{"formula": "MgSnCoF6", "sg": "#149", "case": "(11-20) slab, 10.6 Å film", "xc": "WC", "magnetization M [Bohr magnetons per atom]": 0.33}
{"formula": "Hf2Mn3Ga", "sg": "#194", "case": "(10-10) slab, 4.2 Å film", "xc": "HSE06", "remark": "doubtful: it includes the strain energy of another functional's geometry", "surface formation energy [J m-2]": 0.38}